| crystal | space group | method | result |
|---|---|---|---|
| schiavinatoite (NbBO4) | - | Slack's formula on r²SCAN's elastic constants | lattice thermal conductivity at 300 K by Slack's formula 31.4 W/(m K) |
| orthorhombic Sc8O5N | Pmmm, orthorhombic | DFT-r2SCAN | volume 12.9 Å³/atom |